Simulation summary

## beta1-trinickel silicide, uniaxial strain ∥ [111]: +1.6%
r2SCAN results
remark: doubtful
ρph(300 K) in the ab plane: 38.76 micro-ohm cm
ρc (phonon-limited, 300 K): 40.07 micro-ohm cm
electron-phonon coupling parameter: 0.129
mean free path le of conduction electrons at 300 K: 8.922 nm
experimental value: unstrained Ni3Si (Pm-3m): resistivity = 93 μΩ cm (293 K)

## AlB2-type vanadium diboride
r2SCAN results
ρph(300 K) in the ab plane: 9.300 micro-ohm cm
ρc (phonon-limited, 300 K): 6.515 micro-ohm cm
electron-phonon coupling parameter: 0.319
mean free path le of conduction electrons at 300 K: 9.434 nm
experimental value: resistivity = 16 μΩ cm (AlB2 type, 293 K), resistivity = 13 μΩ cm

## hexagonal titanium diboride
r2SCAN results
ρph(300 K) in the ab plane: 6.396 micro-ohm cm
ρc (phonon-limited, 300 K): 8.079 micro-ohm cm
electron-phonon coupling parameter: 0.126
mean free path le of conduction electrons at 300 K: 37.44 nm
experimental value: resistivity = 9 μΩ cm (C32 hexagonal), resistivity = 6.5 μΩ cm (single crystal, along c, 293 K)

## ZrTaC2 (P4/nmm), 2 + 2 superlattice
PBEsol results
ρph(300 K) in the ab plane: 19.94 micro-ohm cm
ρc (phonon-limited, 300 K): 28.59 micro-ohm cm
electron-phonon coupling parameter: 0.504
mean free path le of conduction electrons at 300 K: 6.723 nm